Simulation summary

Task: estimate the DFT (r2SCAN) result for Sc<sub>4</sub>As<sub>3</sub>Se (Cmmm).
Answer: mean Bader charge (Sc) 1.67 e, mean Bader charge (As) -1.75 e and mean Bader charge (Se) -1.43 e

Q: What does DFT (r2SCAN) give for ScHf2Pt3 (Pmmn)?
A: The mean Bader charge (Sc) is 1.67 e, the mean Bader charge (Hf) is 1.85 e and the mean Bader charge (Pt) is -1.79 e.